First-principles data

Si dangling bond back-bonded to two Si and one O near the Al₂O₃/Si(001) interface (0.6 Å into the Si from interface 1, the upper (001) face of Si against Al2O3, total charge 0, reaction: Si-H + H2O → Si-OH + H2) was studied in HISS + transition-state theory with a kT/h prefactor (remark: one path at one site in one model; not checked against measurements), where its log10 of the ZPE-corrected forward rate constant in s⁻¹ at 125 °C equals -4.1, its log10 of the ZPE-corrected forward rate constant in s⁻¹ at 400 °C equals 3.1, its log10 of the backward rate constant in s⁻¹, including ZPE correction, at 125 °C equals -4.7 and its log10 of the backward rate constant in s⁻¹, including ZPE correction, at 400 °C equals 2.7. An In atom (bonded to 6 O; 3.04 Å from the defect) at interstitial H (charge +1; as a hydroxyl; nearest metals Zn at 2.3 Å, In at 2.6 Å, In at 2.7 Å, In at 2.8 Å and In at 2.8 Å) in indium zinc oxide (amorphous, 2 In per 1 Zn) was studied in LAK on r2SCAN geometries (remark: such values missed their lab check, which had only other elements; a learned potential made the glass), where its C_Q (e²qQ/h) of ¹¹⁵In equals -180 MHz.